First-principles data

compound; symmetry; system; functional; remark; result; expt.
TiWRu₂; P4/mmm, No. 123; -; r²SCAN; -; volume 15 Å³ per atom; -
Mg4HfSnO8; P2/m; -; r²SCAN; -; volume 11 Å³ per atom; -
Pb₃SnTi₂O₉; Pmm2, No. 25; -; r²SCAN; doubtful; hole mass (harmonic mean over directions) 0.578 m_e; -
RuPtCu₂Al₈; C222, No. 21; (001) biaxial strain, ε = -2.25%; PBEsol; -; volume 15 Å³ per atom; -
PbHfSi₃O₉; P6̄c2, No. 188; -; BLYP; -; electron effective mass 1.72 electron masses; -
TiS2; Pca21; -; r2SCAN+rVV10+SOC; -; calculated band gap 0.5 eV; TiS2 (C6 (CdI2 type), P-3m1): optical gap = 0.7 eV (298 K, near-stoichiometric, slightly Ti-rich)
SnSi₄C₅; P3m1, No. 156; (0001) biaxial strain, ε = +0.8%; GLLB-SC; -; calculated smallest direct gap 3.076 eV; -
YLuSi2O7; C2/m; -1% biaxial strain in the (100) plane; r2SCAN+rVV10; -; electron effective mass 0.50 electron masses; -
fcc elemental tantalum; -; -; r²SCAN; doubtful: the cell is unstable against strain in DFT; "elastic constant C11 128.0 GPa; elastic constant C12 234.5 GPa; elastic constant C44 83.17 GPa"; -
HfSiC₂; R3m, No. 160; (0001) biaxial strain, ε = -1%; PBEsol; -; "lattice constant a 3.248 Å; lattice constant c 16.77 Å; density 7.494 g/cm³; mean distance to the nearest neighbour 1.958 Å; shortest distance from Hf to its first shell of neighbours 2.086 Å; longest distance from Hf to its first shell of neighbours 2.211 Å"; -
Bi₂Sb₄Se₃Te₆; -; sheet, biaxially strained in plane by +1%; PBE; -; electron affinity 4.6 eV; -
WPdGe2; P21; -; PBE; -; density of states within about 0.2 eV of the Fermi level 0.330 states/eV per atom; -
ZnPbO₂; P4mm, No. 99; uniaxial ε_[100] = -3%, ε_⊥ = 0; rev-vdW-DF2; doubtful; hole mass (harmonic mean over directions) 0.699 m_e; -
SnW₃O₈; R3̄, No. 148; -; PET-OMat-S (machine-learned potential); -; volume 12 Å³ per atom; -
PtAl₄; I4/m, No. 87; -; MACE-MPA-0 (machine-learned potential); -; "elastic constant C11 183.3 GPa; elastic constant C12 111.9 GPa; elastic constant C13 95.36 GPa; elastic constant C33 170.9 GPa; elastic constant C44 0.07 GPa"; -
NbMoTi₂Si₄; Pmm2, No. 25; -; PBE; doubtful: it includes the strain energy of another functional's geometry; formation energy -0.4 eV per atom; -
Zn₂SSe; P3m1, No. 156; (0001) biaxial strain, ε = +2%; SevenNet-l3i5 (machine-learned potential); -; "energy relative to the unstrained cell 6.407 meV/atom; mean in-plane stress, positive in tension 2.262 GPa"; -
Si₄Ge₅C; R3m, No. 160; -; PET-MAD-S 1.6 (machine-learned potential); -; lowest optical phonon at the zone centre (negative if imaginary) 61.21 cm⁻¹; -
ScInGa₂O₆; R3, No. 146; uniaxial strain ε = +1% along [11̄00]; PBEsol; -; "energy relative to the unstrained cell 0.675 meV/atom; uniaxial stress, positive in tension 2.150 GPa"; -
iron diantimonide; Pa3̄, No. 205; -; LDA; doubtful: it includes the strain energy of another functional's geometry; energy relative to the Pnnm structure 226.7 meV/atom; -
CdMg₂Bi₂; P3̄m1, No. 164; -; PBEsol; -; bulk modulus 41 GPa; -
Rb; Im-3m; -; optB88-vdW; -; "density of states within about 0.2 eV of the Fermi level 0.794 states/eV per atom; mean Fermi velocity 7.650 10⁵ m/s; shear modulus (Hill average) 2.32 GPa; Young's modulus (Hill average) 6.29 GPa; elastic constant C11 8.54 GPa; elastic constant C12 6.40 GPa"; shear modulus = 0.91 GPa (bcc, 298 K), Young's modulus = 2.35 GPa (bcc, 298 K), C11 = 3 GPa (bcc, 298 K), C12 = 2.44 GPa (bcc)
LiAuO; Fddd, No. 70; -; PET-MAD-S 1.6 (machine-learned potential); -; volume 13 Å³ per atom; -
MoAsF; R3m; +1.5% uniaxial strain along [1-100]; PBE+D3(BJ); -; volume 16 Å³ per atom; -